DFT results

ωB97X-D3(BJ) predicts that gaseous MnO(OH)⁻ (sextet, anion of: hydroxooxomanganese) has a minimum Mn–O distance between central atom and ligand of 1.712 Å, a maximum centre-to-ligand Mn–O distance of 1.951 Å and a bond angle ∠(O–Mn–O) of 178 degrees.
PBE0-D3(BJ) predicts that gaseous Mn(mmp)2 (mmp: 1-methoxy-2-methyl-2-propoxo) has a shortest Mn–O bond distance between the central atom and a ligand of 1.894 Å, a longest Mn-O bond length, centre to ligand of 2.281 Å, an intrinsic atomic orbital charge on the central Mn of 1.32 e and a q(Mn) of the central atom from Bader analysis of 1.46 e.
ωB97X-D3(BJ) predicts that gaseous MnO(OH)2 (name: dihydroxooxomanganese) has a minimum Mn–O distance between central atom and ligand of 1.561 Å, a maximum centre-to-ligand Mn–O distance of 1.761 Å, a smallest angle between two Mn–O bonds at the same Mn atom of 119 degrees and a largest ∠O–Mn–O of 122 degrees.